Computed values

| Compound | Space group | Method | Remark | Result |
|---|---|---|---|---|
| Ag₃Rh₃Cu₆Al₄ | Cm | DFT-PBEsol | - | frequency of the lowest Γ-point optical mode (negative values denote imaginary frequencies) 53.44 1/cm |
| SrSi₄O₉ | C2 | DFT-PBEsol | doubtful | hole eff. mass (directional harmonic avg.) 2.200 m_e |